Computed values

Calculations on a nickel atom occupying an aluminum lattice site in InAl7N8 (Cm, monoclinic) (ordered compound, not a random alloy, Wyckoff site 2a, 4 × N at d_avg = 1.91 Å) with DD-RSH-CAM (remark: this method missed its lab check on levels) yield a ZPL (e⁻ capture at q = 0) of 3.33 eV, a Franck–Condon shift for electron capture at charge 0 of 0.84 eV, an average phonon energy ⟨ħω⟩ for electron trapping at a defect of charge 0 of 85 meV, a lower limit of the Huang-Rhys parameter for electron capture at q = 0 of 9.9, a classical activation energy for non-radiative electron capture by a centre of charge 0 of 1.85 eV and a peak emission energy E_em for electron capture at charge 0 (if radiative) of 2.49 eV.
With DD-RSH-CAM, we obtain for a silicon atom occupying an arsenic lattice site in α-arsenic tritelluride (C2/m, monoclinic) (at the 4i position with 6 Te nearest neighbours at 2.87 Å on average) (remark: a charge may not be stable; this method missed its lab check on levels) an E_ZPL (hole capture, initial charge -1) of 0.36 eV, a lattice relaxation energy for hole capture by the -1 charge state of 0.10 eV, a peak photon energy emitted if hole capture by the -1 charge state is radiative of 0.27 eV and a luminescence band width at room temperature for capture of a hole by the defect with charge -1 of 0.17 eV.
With DD-RSH-CAM, we obtain for a palladium atom occupying a silicon lattice site in sinoite (disilicon dinitride oxide) an E_ZPL (hole capture, initial charge -2) of 4.29 eV, a lattice relaxation energy for hole capture by the -2 charge state of 0.90 eV, a mean energy of the phonons coupled to hole capture by a centre of charge -2 of 99 meV, a lower bound on the electron–phonon coupling strength (Huang–Rhys S) for hole capture at defect charge -2 of 9.1, a ΔE_b (classical, nonradiative hole capture, q = -2) of 3.18 eV and a peak photon energy emitted if hole capture by the -2 charge state is radiative of 3.39 eV.
With r²SCAN with HSE06 band edges, we obtain for an interstitial molybdenum atom in hafnia (P4_2/nmc, tetragonal) (remark: a lower state may be missing; an unsure finite-size correction) a ZPL (e⁻ capture at q = +3) of 3.44 eV, a Franck–Condon shift for electron capture at charge +3 of 0.92 eV, an average phonon energy ⟨ħω⟩ for electron trapping at a defect of charge +3 of 60 meV, a lower limit of the Huang-Rhys parameter for electron capture at q = +3 of 15.2, a classical activation energy for non-radiative electron capture by a centre of charge +3 of 1.75 eV and an emission FWHM at room temperature for electron capture in charge state +3 of 0.61 eV.
With HSE06, we obtain for a tantalum atom occupying a zirconium lattice site in HZO (P2_1, monoclinic) (ordered alloy) (remark: this method missed its lab check on levels) an E_ZPL (hole capture, initial charge 0) of 4.67 eV, a lattice relaxation energy for hole capture by the 0 charge state of 0.89 eV, a mean energy of the phonons coupled to hole capture by a centre of charge 0 of 78 meV, a lower bound on the electron–phonon coupling strength (Huang–Rhys S) for hole capture at defect charge 0 of 11.4, a ΔE_b (classical, nonradiative hole capture, q = 0) of 3.99 eV and a peak photon energy emitted if hole capture by the 0 charge state is radiative of 3.78 eV.
Calculations on a potassium atom occupying a germanium lattice site in GeSi3 (P-4m2, tetragonal) (ordered alloy) with DD-RSH-CAM (remark: a charge may not be stable; this method missed its lab check on levels) yield an E_ZPL (hole capture, initial charge 0) of 0.45 eV.
Calculations on a hafnium atom occupying a germanium lattice site in alpha-germanium monoselenide (Pnma, orthorhombic) with HSE06 (remark: a less sure level) yield an E_ZPL (hole capture, initial charge +1) of 0.81 eV, a lattice relaxation energy for hole capture by the +1 charge state of 0.17 eV, a mean energy of the phonons coupled to hole capture by a centre of charge +1 of 22 meV, a ΔE_b (classical, nonradiative hole capture, q = +1) of 0.59 eV, a peak photon energy emitted if hole capture by the +1 charge state is radiative of 0.64 eV and a luminescence band width at room temperature for capture of a hole by the defect with charge +1 of 0.23 eV.
With r²SCAN+rVV10 with HSE06 band edges, we obtain for an interstitial platinum atom in ZB indium(III) phosphide (remark: a lower state may be missing) a ZPL (e⁻ capture at q = +1) of 0.95 eV, a Franck–Condon shift for electron capture at charge +1 of 0.17 eV, an average phonon energy ⟨ħω⟩ for electron trapping at a defect of charge +1 of 26 meV, a lower limit of the Huang-Rhys parameter for electron capture at q = +1 of 6.7, a classical activation energy for non-radiative electron capture by a centre of charge +1 of 0.87 eV and an emission FWHM at room temperature for electron capture in charge state +1 of 0.23 eV.
With r²SCAN with HSE06 band edges + a polaron self-interaction correction, we obtain for a boron atom occupying a silicon lattice site in alpha-quartz silicon dioxide (P3_221, trigonal) (remark: this method missed its lab check on levels) a ZPL (e⁻ capture at q = 0) of 4.88 eV, a Franck–Condon shift for electron capture at charge 0 of 1.52 eV, an average phonon energy ⟨ħω⟩ for electron trapping at a defect of charge 0 of 105 meV, a lower limit of the Huang-Rhys parameter for electron capture at q = 0 of 14.5, a classical activation energy for non-radiative electron capture by a centre of charge 0 of 1.87 eV and an emission FWHM at room temperature for electron capture in charge state 0 of 0.96 eV.
With r²SCAN with HSE06 band edges, we obtain for a chlorine atom occupying a carbon lattice site in beta-silicon carbide (remark: an unsure finite-size correction) an E_ZPL (hole capture, initial charge +2) of 1.45 eV, a lattice relaxation energy for hole capture by the +2 charge state of 0.15 eV, a mean energy of the phonons coupled to hole capture by a centre of charge +2 of 77 meV, a lower bound on the electron–phonon coupling strength (Huang–Rhys S) for hole capture at defect charge +2 of 1.9, a ΔE_b (classical, nonradiative hole capture, q = +2) of 2.93 eV and a luminescence band width at room temperature for capture of a hole by the defect with charge +2 of 0.26 eV.
Calculations on an interstitial magnesium atom in zirconium dioxide (P4_2/nmc, tetragonal) with DD-RSH-CAM (remark: a lower state may be missing; this method missed its lab check on levels) yield an E_ZPL (hole capture, initial charge +1) of 5.83 eV, a lattice relaxation energy for hole capture by the +1 charge state of 1.06 eV, a mean energy of the phonons coupled to hole capture by a centre of charge +1 of 70 meV, a lower bound on the electron–phonon coupling strength (Huang–Rhys S) for hole capture at defect charge +1 of 15.0, a ΔE_b (classical, nonradiative hole capture, q = +1) of 5.37 eV and a peak photon energy emitted if hole capture by the +1 charge state is radiative of 4.77 eV.
Calculations on Br on O's site in rutile TiO2 (P42/mnm) with r²SCAN with HSE06 band edges + a polaron self-interaction correction (remark: this method missed its lab check on levels) yield an E_ZPL (hole capture, initial charge 0) of 3.21 eV, a lattice relaxation energy for hole capture by the 0 charge state of 0.62 eV, a mean energy of the phonons coupled to hole capture by a centre of charge 0 of 80 meV, a lower bound on the electron–phonon coupling strength (Huang–Rhys S) for hole capture at defect charge 0 of 7.7, a ΔE_b (classical, nonradiative hole capture, q = 0) of 2.72 eV and a luminescence band width at room temperature for capture of a hole by the defect with charge 0 of 0.55 eV.
Calculations on a sodium atom occupying a gallium lattice site in GaAl7N8 (Cm, monoclinic) (ordered alloy) with DD-RSH-CAM yield a ZPL (e⁻ capture at q = -1) of 3.48 eV, a Franck–Condon shift for electron capture at charge -1 of 0.77 eV, an average phonon energy ⟨ħω⟩ for electron trapping at a defect of charge -1 of 78 meV, a lower limit of the Huang-Rhys parameter for electron capture at q = -1 of 9.9, a classical activation energy for non-radiative electron capture by a centre of charge -1 of 2.39 eV and a peak emission energy E_em for electron capture at charge -1 (if radiative) of 2.71 eV.
With DD-RSH-CAM, we obtain for a rhodium atom occupying a magnesium lattice site in magnesia (Fm-3m, cubic) an E_ZPL (hole capture, initial charge 0) of 4.80 eV, a lattice relaxation energy for hole capture by the 0 charge state of 1.71 eV, a mean energy of the phonons coupled to hole capture by a centre of charge 0 of 71 meV, a lower bound on the electron–phonon coupling strength (Huang–Rhys S) for hole capture at defect charge 0 of 24.2, a ΔE_b (classical, nonradiative hole capture, q = 0) of 1.40 eV and a peak photon energy emitted if hole capture by the 0 charge state is radiative of 3.09 eV.
Calculations on a calcium atom occupying a gallium lattice site in wurtzite gallium(III) nitride (P6_3mc, hexagonal) with HSE06 (remark: a charge may not be stable; a lower state may be missing; not checked against measurements) yield a ZPL (e⁻ capture at q = 0) of 2.80 eV, a Franck–Condon shift for electron capture at charge 0 of 0.55 eV, an average phonon energy ⟨ħω⟩ for electron trapping at a defect of charge 0 of 57 meV, a lower limit of the Huang-Rhys parameter for electron capture at q = 0 of 9.6, a classical activation energy for non-radiative electron capture by a centre of charge 0 of 2.32 eV and a peak emission energy E_em for electron capture at charge 0 (if radiative) of 2.25 eV.
With DD-RSH-CAM, we obtain for C on N's site in alpha-Si3N4 (P31c) (on the 2a site with 3 Si neighbours at a mean 1.73 Å) (remark: this method missed its lab check on levels) a ZPL (e⁻ capture at q = 0) of 3.96 eV, a Franck–Condon shift for electron capture at charge 0 of 0.90 eV, an average phonon energy ⟨ħω⟩ for electron trapping at a defect of charge 0 of 95 meV, a lower limit of the Huang-Rhys parameter for electron capture at q = 0 of 9.5, a classical activation energy for non-radiative electron capture by a centre of charge 0 of 2.59 eV and a peak emission energy E_em for electron capture at charge 0 (if radiative) of 3.06 eV.
Calculations on an interstitial iron atom in greenockite (cadmium sulphide) with DD-RSH-CAM (remark: a lower state may be missing; a charge may not be stable; the guest may have taken a host atom's site; this method missed its lab check on levels) yield a ZPL (e⁻ capture at q = +3) of 2.61 eV, a Franck–Condon shift for electron capture at charge +3 of 0.62 eV, a peak emission energy E_em for electron capture at charge +3 (if radiative) of 2.00 eV and an emission FWHM at room temperature for electron capture in charge state +3 of 0.44 eV.
Calculations on an interstitial tungsten atom in dysprosia (Ia-3, cubic) with r²SCAN with HSE06 band edges (remark: a lower state may be missing; an unsure finite-size correction; a charge may not be stable) yield an E_ZPL (hole capture, initial charge +2) of 3.13 eV, a lattice relaxation energy for hole capture by the +2 charge state of 0.85 eV, a mean energy of the phonons coupled to hole capture by a centre of charge +2 of 56 meV, a lower bound on the electron–phonon coupling strength (Huang–Rhys S) for hole capture at defect charge +2 of 15.2, a ΔE_b (classical, nonradiative hole capture, q = +2) of 1.52 eV and a luminescence band width at room temperature for capture of a hole by the defect with charge +2 of 0.58 eV.
With DD-RSH-CAM, we obtain for a tungsten atom occupying an yttrium lattice site in rhombohedral yttrium oxyfluoride (R-3m, rhombohedral) an E_ZPL (hole capture, initial charge +1) of 4.54 eV, a lattice relaxation energy for hole capture by the +1 charge state of 1.57 eV, a mean energy of the phonons coupled to hole capture by a centre of charge +1 of 70 meV, a lower bound on the electron–phonon coupling strength (Huang–Rhys S) for hole capture at defect charge +1 of 22.6, a ΔE_b (classical, nonradiative hole capture, q = +1) of 1.40 eV and a peak photon energy emitted if hole capture by the +1 charge state is radiative of 2.97 eV.
With HSE06, we obtain for a sulfur atom occupying an oxygen lattice site in rutile germania a ZPL (e⁻ capture at q = +1) of 2.50 eV, a Franck–Condon shift for electron capture at charge +1 of 0.91 eV, an average phonon energy ⟨ħω⟩ for electron trapping at a defect of charge +1 of 75 meV, a lower limit of the Huang-Rhys parameter for electron capture at q = +1 of 12.1, a classical activation energy for non-radiative electron capture by a centre of charge +1 of 0.71 eV and a peak emission energy E_em for electron capture at charge +1 (if radiative) of 1.60 eV.
With DD-RSH-CAM, we obtain for a sulfur atom occupying a nitrogen lattice site in silicon carbodiimide nitride (Aea2, orthorhombic) (substitutional site 8b, coordination number 1 with C ligands, mean bond length at the site 1.21 Å) (remark: this method missed its lab check on levels) a ZPL (e⁻ capture at q = +1) of 3.87 eV, a Franck–Condon shift for electron capture at charge +1 of 1.59 eV, an average phonon energy ⟨ħω⟩ for electron trapping at a defect of charge +1 of 119 meV, a lower limit of the Huang-Rhys parameter for electron capture at q = +1 of 13.3, a classical activation energy for non-radiative electron capture by a centre of charge +1 of 0.81 eV and a peak emission energy E_em for electron capture at charge +1 (if radiative) of 2.28 eV.
With HSE06, we obtain for a copper atom occupying a lead lattice site in tetragonal PTO (P4mm, tetragonal) (remark: this method missed its lab check on levels) an E_ZPL (hole capture, initial charge -1) of 2.31 eV, a lattice relaxation energy for hole capture by the -1 charge state of 1.46 eV, a mean energy of the phonons coupled to hole capture by a centre of charge -1 of 52 meV, a lower bound on the electron–phonon coupling strength (Huang–Rhys S) for hole capture at defect charge -1 of 28.0, a ΔE_b (classical, nonradiative hole capture, q = -1) of 0.12 eV and a peak photon energy emitted if hole capture by the -1 charge state is radiative of 0.85 eV.
Calculations on an iron atom occupying a titanium lattice site in cubic STO (Pm-3m, cubic) with r²SCAN with HSE06 band edges (remark: this method missed its lab check on levels) yield a ZPL (e⁻ capture at q = +1) of 1.87 eV, a Franck–Condon shift for electron capture at charge +1 of 1.01 eV, an average phonon energy ⟨ħω⟩ for electron trapping at a defect of charge +1 of 78 meV, a lower limit of the Huang-Rhys parameter for electron capture at q = +1 of 12.9, a classical activation energy for non-radiative electron capture by a centre of charge +1 of 0.19 eV and an emission FWHM at room temperature for electron capture in charge state +1 of 0.69 eV.
With r²SCAN with HSE06 band edges + a polaron self-interaction correction, we obtain for Al on Si's site in HfSiO4 (I41/amd) (remark: this method missed its lab check on levels) a ZPL (e⁻ capture at q = 0) of 6.08 eV, a Franck–Condon shift for electron capture at charge 0 of 1.23 eV, an average phonon energy ⟨ħω⟩ for electron trapping at a defect of charge 0 of 61 meV, a lower limit of the Huang-Rhys parameter for electron capture at q = 0 of 20.2, a classical activation energy for non-radiative electron capture by a centre of charge 0 of 4.76 eV and an emission FWHM at room temperature for electron capture in charge state 0 of 0.71 eV.